DFT results

compound  case  method  remark  Arrhenius activation energy of the reaction from the adsorbed state (400 °C) [eV]  log10 of the prefactor of the reaction from the adsorbed state in s⁻¹ (400 °C)  log10 of the rate constant of the reaction from the adsorbed state in s⁻¹ (400 °C)  log10 of the reverse rate constant in s⁻¹ (400 °C)  log10 of the forward rate per site in s⁻¹, ignoring the reverse reaction (400 °C)
amorphous SiO2 surface bearing 4.1 OH groups per nm²  reaction O-[C6H12BO2]* + MoO2Cl2 → O-MoOCl2(O[C6H12BO2])* at a full inhibitor layer of pinacolborane (bound by HBpin + H* → BC6H12O2* + H2; 2.8 per nm²), 1.45 nm² supercell, gas pressure 10 Pa  transition-state theory on r²SCAN+rVV10  not checked against measurements; an unconfirmed saddle; one patch of a glass that a learned potential made; the reference layer relaxed to a lower form; the slab has a lower form; with estimated vibrations  1.05  12.4  4.5  7.1  -5.4